Simulation summary

Al5Ag3 in Amm2, orthorhombic by LDA → density of electronic states g(E) within roughly 0.2 eV on either side of the Fermi level 0.338 states/eV per atom
CdMgSe2 in P-4m2, tetragonal, -0.75% biaxial strain in the (100) plane by r²SCAN → lowest Γ-point phonon frequency excluding acoustic modes (imaginary reported as negative) 39.82 cm^-1, average ε∞ 5.203, long-wavelength index of refraction (isotropic average) 2.281
NbMoW10 in P-1 by HISS → density of electronic states g(E) within roughly 0.4 eV on either side of the Fermi level 0.278 states/eV per atom
BaPt4Cd in F-43m by r²SCAN+SOC → density of electronic states g(E) within roughly 0.2 eV on either side of the Fermi level 0.742 states/eV per atom